When gas-phase Mo(CO)5(OH2) fragmentation yielding Mo(CO)5 and H2O is calculated with PBE0-D3(BJ)//ωB97X-D3(BJ) (remark: not checked against measurements), the dissociation energy at 0 K is 0.75 eV.
We ran harmonic transition-state theory on optB88-vdW//rev-vdW-DF2 on decomposition of adsorbed Rh(C$_2$H$_5$)F$_3$ to adsorbed RhF$_3$ and adsorbed C$_2$H$_5$ on Al/Rh-terminated RhAl(110) (remark: the same calculation in rev-vdW-DF2 missed its lab check on barriers) and found that its log10 of the forward rate constant in s⁻¹ at 200 °C is -0.5, its log10 of the forward rate constant in s⁻¹ at 300 °C is 2.1, its log10 of the forward rate constant in s⁻¹ at 400 °C is 4.0 and its log10 of the backward rate constant in site⁻¹ s⁻¹ at 300 °C and unit coverages is 13.1.
We ran harmonic transition-state theory on optB88-vdW//rev-vdW-DF2 on the elementary step SiClI$_2$* → SiClI* + I* on the Si-terminated (011) surface of MnP-type RhSi (axes b < a < c) (remark: the same calculation in rev-vdW-DF2 missed its lab check on barriers; no saddle, as the path falls straight to the products; a reactant or product has no intact minimum) and found that its log10 of the backward rate constant in site⁻¹ s⁻¹ at 300 °C and unit coverages is 8.1.
We ran r2SCAN+rVV10 on the band of the O-H stretch of weakly hydrogen-bonded OH bonded to Si (one mode per cell) at the reacting site after the step O-H* + SiMe2(NMe2)2 → O-SiMe2(NMe2)* + HNMe2 on hydroxylated α-cristobalite SiO$_2$(101) (single silanols, 4.9 OH/nm²) (simulation cell of 1.6 nm²) (remark: not checked against measurements; the product may have lower forms) and found that its per-cell infrared absorption intensity for light polarized normal to the surface is 6.6 km/mol.
When a Ga atom (neighbours O at 1.84, 1.86 and 1.86 Å; nearest metal Ga at 2.90 Å; 1.81 Å from the defect) with the most spin in its sphere at an O vacancy (charge +1; the missing O was bonded to 1 In and 2 Ga; nearest metals Ga at 1.5 Å, Ga at 1.8 Å, In at 2.2 Å, Ga at 3.4 Å and In at 3.4 Å) in amorphous InGaZnO_x (In/Ga/Zn molar ratio 1/4/1) is calculated with HSE06 on r2SCAN geometries (remark: not checked against measurements; a learned potential made the glass; this method's Ga and In couplings were 30 to 70% too small in two measured radicals; the isotropic part lacks core polarization; this form is never the stable one in HSE06), the Ga-69 isotropic HFCC is 923 MHz, the principal value of A(⁶⁹Ga) with the smallest magnitude is 863 MHz, the intermediate-magnitude ⁶⁹Ga A-tensor principal component is 869 MHz and the principal value of A(⁶⁹Ga) with the largest magnitude is 1036 MHz.
We ran scalar-relativistic LDA on an isolated pair of neutral Se and In atoms (lowest electronic state found, relative to the separate atoms) (remark: not checked against measurements) and found that its interaction potential at an internuclear distance of 0.8 Å is 493.0 eV, its interaction potential at an internuclear distance of 0.9 Å is 299.6 eV, its interaction potential at an internuclear distance of 1 Å is 183.3 eV, its interaction potential at an internuclear distance of 1.1 Å is 114.1 eV, its interaction potential at an internuclear distance of 1.2 Å is 72.08 eV and its interaction potential at an internuclear distance of 1.3 Å is 45.70 eV.
When water attack facilitated by HF(aq) on the SiN_x model cluster SiF$_3$-NHSiH$_3$ with rupture of the Si–N bond (extra explicit waters: 3, etchant: 1 M, mechanism: associative, path: alternative to the lowest found) is calculated with PBE0-D3(BJ)/SMD//B3LYP-D4 (remark: this method missed its lab check; rough, as a constrained structure stands in for a saddle; ωB97M-V's Si-N barriers are far below those from measured etch rates), the largest free energy barrier at 25 °C measured from the reactants or any preceding minimum is 68.0 kJ mol⁻¹.
When the gas-phase dissociative electron attachment e⁻ + MoO2Cl(OtBu) → MoOCl(OtBu) + O⁻ is calculated with ωB97M-V//ωB97X-D3(BJ) (remark: not checked against measurements), the thermochemical reaction threshold ΔE(0 K) is 4.60 eV.